Simulation summary

LaSc2In3Te6 (space group Cm) was studied in TM (remark: doubtful: it includes the strain energy of another functional's geometry), where its excess enthalpy over a mechanical mixture of R3m ScInTe$_{2}$ and R3m LaInTe$_{2}$ equals 13.79 meV atom⁻¹.